Calculated properties

With DFT (r2SCAN), we obtain for the ScZr2In3 (100) surface in Cmmm (13.2 Å film) a mean distance to the nearest neighbour of 3.091 Å, a distance between the film's outermost nuclei of 11.30 Å and a shortest distance between two atoms of 3.073 Å.
With hybrid DFT (HSE06), we obtain for the Ca2CdSb2 (010) surface in Pnma (9.2 Å film) a mean distance to the nearest neighbour of 2.932 Å, a distance between the film's outermost nuclei of 7.517 Å and a shortest distance between two atoms of 2.785 Å.